DFT results

A (110)-oriented surface of Au4Pd (#12) (terminated by Au over Au and Pd) was studied in DFT-r2SCAN, where its shift of the outer Au atoms toward the vacuum, relative to the slab midplane equals -0.18 Å.
The (201) surface of Sr3GaP3 (Cmce) (ending in Sr over P, Sr, P, Ga, Sr, P and Sr) was studied in r²SCAN+rVV10, where its shift of the outer Sr atoms toward the vacuum, relative to the slab midplane equals -0.24 Å.
A (100)-oriented surface of PtS3Se2Y6 (#12) (terminated by Y2SeS over Y2PtS) was studied in DFT-r2SCAN, where its shift of the outer Y atoms toward the vacuum, relative to the slab midplane equals -0.15 Å, its shift of the outer Se atoms toward the vacuum, relative to the slab midplane equals 0.23 Å and its shift of the outer S atoms toward the vacuum, relative to the slab midplane equals 0.07 Å.
The (-112) surface of Sb16Se21S3 (P-1) (ending in Se3S over Sb8Se6) was studied in r²SCAN+rVV10, where its shift of the outer Se atoms toward the vacuum, relative to the slab midplane equals -0.09 Å and its shift of the outer S atoms toward the vacuum, relative to the slab midplane equals -0.22 Å.
The (01-12) surface of KNaSO4 (P-3m1) (ending in 2 O over O) was studied in DFT-r2SCAN, where its shift of the outer O atoms toward the vacuum, relative to the slab midplane equals -0.32 Å.
The (01-15) surface of GdCuO2 (R-3m) (ending in half a plane of Cu over GdO2) was studied in DFT-r2SCAN, where its shift of the outer Cu atoms toward the vacuum, relative to the slab midplane equals -1.04 Å.
The (0001) surface of hcp Ni (P63/mmc) (ending in Ni over Ni) was studied in DFT-r2SCAN, where its shift of the outer Ni atoms toward the vacuum, relative to the slab midplane equals -0.03 Å.
Within DFT-r2SCAN, a (001)-oriented surface of As4GeZn2 (#62) (terminated by 2 As over 2 Zn) is found to have a shift of the outer As atoms toward the vacuum, relative to the slab midplane of 0.20 Å.